Computed values

According to DFT (LDA), a bilayer of GaSe-type Ga2SSe (S-Ga-Ga-Se from the bottom) on GaSe in AbbA BaaB stacking (registry given bottom first, anions in caps, strained to a shared lattice constant a) (remark: not checked against measurements) has an interlayer spacing between the facing atomic planes of 3.088 Å, an electrostatic potential step (vacuum above minus below) of 195.6 mV, an interlayer shear mode of rigid layers of 13.8 cm-1 and an interlayer breathing mode of rigid layers of 27.1 cm-1.
At the r2SCAN+rVV10 level, HfS2 (space group P-3m1) (1T polytype, in tension along [10-10], other stresses relaxed) (remark: past the first instability in r2SCAN+rVV10) shows a volume change (at 15% tensile strain) of 8.4 %, a volume change (at 17.5% tensile strain) of 9.5 %, a volume change (at 20% tensile strain) of 10.6 %, a volume change (at 22.5% tensile strain) of 11.8 %, a volume change (at 25% tensile strain) of 12.8 % and a volume change (at 27.5% tensile strain) of 13.8 %.
At the optB88-vdW//rev-vdW-DF2 level, CHCHCCHCH adsorbed on Rh(100) (remark: the same calculation in rev-vdW-DF2 missed its lab check) shows a formation energy (against CH4(g) and H2(g)) of 3.90 eV.
According to DFT-HSE06, the N-vacancy pair (N_O–V_Mg) in MgO (magnesium oxide) (space group Fm-3m) (charge +1, spin 1, about Cs symmetry, nucleus: O with 6 Mg at 2.07 to 2.15 Å, 3.95 Å from the atom with the most spin, mean of 2 alike) has an isotropic ¹⁷O hyperfine coupling a of -0.58 MHz, an axial ¹⁷O hyperfine coupling b (A∥ = a + 2b) of -0.41 MHz, a quadrupole coupling eQVzz/h of ¹⁷O of 0.54 MHz, a field-gradient asymmetry η of 0.86, a net spin on the atom (in its Voronoi cell) of 0.003 electrons and a net p spin on the atom (in its PAW sphere) of 0.002 electrons.